Crystal, Case, Theory, Remark, Result
α-cristobalite SiO₂(101) surface with 4.9 single silanols/nm², "etch step (*O)3Ti(OH) + HF(g) → (*O)3TiF + H2O(g) (HF replacing OH; Ti in place of the reacting Si atom), supercell cross-section 1.63 nm²", HSE06-D3(BJ)//r2SCAN+rVV10, the saddle covers only a later part of the step, "calculated thin-slab bandgap (transition state, surface states included) 6.11 eV"
adsorbate-free Si(100)-p(2×2) with tilted Si–Si dimers, "etch step PF3(g) → F (on 1 Si) + PF2 (on 1 Si) (PF3 breaking its P-F bond), supercell cross-section 1.18 nm²", HSE06-D3(BJ)//r2SCAN+rVV10, "its k-points omit Γ, so the gap may be too wide", "calculated electronic band gap of the thin slab prior to the step, with surface states included 0.80 eV; highest occupied orbital energy of the initial slab on the absolute vacuum scale -5.51 eV; slab LUMO energy vs. vacuum before the reaction step -4.71 eV; calculated thin-slab bandgap (transition state, surface states included) 0.87 eV"